We ran r²SCAN on trigonal Sn2NiF6 (P-3) (ferromagnetic order) (remark: doubtful: it includes the strain energy of another functional's geometry) and found that its enthalpy of formation is -2.3 eV atom⁻¹.
When AuCuIn2Si4 (P3m1) is calculated with BEEF-vdW, the enthalpy of formation is 0.4 eV atom⁻¹.
When monoclinic PbHg2SeTe2 (Cm) is calculated with r²SCAN, the enthalpy of formation is -0.2 eV atom⁻¹.
We ran r²SCAN on D022 VNi3 (I4/mmm) and found that its enthalpy of formation is -0.2 eV atom⁻¹.
We ran r²SCAN on monoclinic Sc5Pb4 (C2/m) and found that its enthalpy of formation is -0.5 eV atom⁻¹.
We ran LDA on tetragonal Sb2GaP2As (I4mm) and found that its enthalpy of formation is 0.1 eV atom⁻¹.
When rhombohedral In5N3As2 (R3m) is calculated with PBEsol, the enthalpy of formation is 0.1 eV atom⁻¹.
We ran rev-vdW-DF2 on monoclinic Sb2STe2 (Cm) and found that its enthalpy of formation is -0.1 eV atom⁻¹.
We ran PBEsol on tetragonal MgWCo4Ga2 (P4/mmm) and found that its enthalpy of formation is -0.2 eV atom⁻¹.
When AuCu2Ag (I-4m2) is calculated with LDA (remark: doubtful: it includes the strain energy of another functional's geometry), the enthalpy of formation is 0.0 eV atom⁻¹.
We ran PET-OMat-S (machine-learned potential) on trigonal K2Ta2Se3S (P3m1) and found that its enthalpy of formation is -1.0 eV atom⁻¹.
When W2TiS5Te (Cm) is calculated with PET-MAD-S 1.6+D3(BJ) (machine-learned potential), the enthalpy of formation is -1.0 eV atom⁻¹.
When tetragonal Ti2Co2Cu2InAl (P-4m2) is calculated with SevenNet-l3i5 (machine-learned potential), the enthalpy of formation is -0.4 eV atom⁻¹.
When cubic LiTiCoSn (F-43m) is calculated with r²SCAN, the enthalpy of formation is -0.4 eV atom⁻¹.
When tetragonal V2Au3Zn (P4/mmm) is calculated with SOGGA11 (remark: not the ground state; doubtful), the enthalpy of formation is -0.1 eV atom⁻¹.
When tetragonal Hf3ZrO8 (P-42m) is calculated with HSE06 (remark: doubtful: it includes the strain energy of another functional's geometry), the enthalpy of formation is -3.6 eV atom⁻¹.